Calculated properties

An O atom (bonded to 2 In and 2 Zn; 3.12 Å from the defect) at interstitial H (charge +1; as a hydroxyl; nearest metals Zn at 2.2 Å, In at 2.5 Å, In at 2.6 Å, Ga at 2.6 Å and In at 2.7 Å) in InGaZnO<sub>4</sub> (amorphous) was studied in DFT (r2SCAN) (remark: such values missed their lab check; a learned potential made the glass), where its NQCC C_Q for ¹⁷O equals 1.88 MHz and its η<sub>Q</sub> equals 0.26.